formula & space group & functional & remark & ΔHf [eV atom⁻¹] \\
\hline
Sn2Ge2SeTe3 & Cm & TPSS & doubtful: it includes the strain energy of another functional's geometry & -0.2 \\